First-principles data

B3 magnesium selenide by GGA-PBEsol => theoretical density 3.279 g/cm³, mean nearest-neighbour distance 2.571 Å, a-axis lattice constant 5.937 Å, average nearest-neighbor distance at the 4-coordinate Mg site 2.571 Å; vs measured: MgSe (phase not stated): density = 4.21 g/cm³
monoclinic Hf₂TeOH₂Br₂ (Pm, No. 6) by r²SCAN+D3(BJ) => E_onset (α = 10 μm⁻¹) 2.279 eV, reflectivity at 589 nm 24.32 %, refractive index at 589 nm 2.928, extinction coefficient at 589 nm 0.215, refractive index at 193 nm 2.079, extinction coefficient at 193 nm 1.708
orthorhombic HfTaW₆S₁₂Se₄ (Imm2, No. 44), at 0.5 GPa by r²SCAN+D3(BJ) => density of states within about 0.4 eV of the Fermi energy 0.164 states/eV per atom
monoclinic MgSn₂Se₃ (C2/c, No. 15) by HSE => ΔE relative to the Immm configuration 1.648 meV per atom
orthorhombic VTe₃ (Cmcm, No. 63), at 0.5 GPa by r²SCAN+D3(BJ) => density of states within about 0.2 eV of the Fermi energy 0.447 states/eV per atom
trigonal IrNi₃Ti₆Al₂ (P3m1, No. 156) by AM05 => calculated band gap E_g 0.00 eV
Fe5PdNi6 (Cmmm) by MACE-MPA-0 (machine-learned potential) => heat of formation -0.04 eV per atom
trigonal InAl₅N₆ (P3m1, No. 156) by GLLB-SC => electron band mass 0.44 m₀
monoclinic Na₂LiCa₆N₃Se₃ (C2/m, No. 12), +3% biaxial strain in the (100) plane by r²SCAN => strain-induced change in total energy 14.09 meV per atom, average of the two in-plane principal stresses (tension taken as positive) 3.699 GPa
triclinic CuAgCdPbSe₂Te₂ (P1, No. 1) by PET-MAD-S 1.6 (machine-learned potential) => G_H 12.62 GPa, E_Hill 34.58 GPa, VRH Poisson's ratio 0.370, longitudinal sound velocity v_l (polycrystalline) 3.123 km s⁻¹, isotropic aggregate V_S 1.418 km s⁻¹, elastic-constant Debye temperature T_D 153.3 K
monoclinic CoIr₂PdGe₄ (Pm, No. 6) by PET-OMat-S (machine-learned potential) => lowest optical-branch frequency at the BZ center (negative for an imaginary mode) 78.08 cm⁻¹
hexagonal Hf₂TlC (P6₃/mmc, No. 194) by HSE12s => calculated band gap E_g 0.00 eV
half-Heusler TiPtGe, +0.75% uniaxial strain along [110] by HSE => calculated smallest direct gap 2.541 eV, hole conductivity effective mass (directional harmonic mean) 0.583 m₀, strain-induced change in total energy 0.611 meV per atom, applied uniaxial stress (σ > 0 for tension) 1.511 GPa
tetragonal ScNi₆Bi (P4/mmm, No. 123) by BEEF-vdW => heat of formation -0.15 eV per atom
tetragonal TaW₆Ru (P4/mmm, No. 123) by v2-sregTM => density of states within about 0.2 eV of the Fermi energy 0.698 states/eV per atom
Sn2CdBi2 (I4/mmm) by GGA-PBEsol => a-axis lattice constant 4.130 Å, cell parameter along the c axis 17.16 Å, theoretical density 8.714 g/cm³, mean nearest-neighbour distance 3.094 Å